{"compound": "amorphous InGaZnO4 (cooled at 270 K/ps)", "system": "O atom (neighbours Ga at 1.82 Å (which has 4 O), Ga at 1.87 Å (5 O), In at 2.17 Å (6 O)), defect-free, quenched sample 2, rearranged to a lower form, 1 eV broadening, energy scale calibrated to ZnO's measured peak", "method": "r²SCAN with a full core hole", "remark": "not checked against measurements; a learned potential made the glass", "O K-edge XANES peak height (absolute cross section, peak 1 of 2) [Mb]": 1.23, "X-ray absorption cross-section σ at the 2nd of 2 O K-edge peaks [Mb]": 0.42}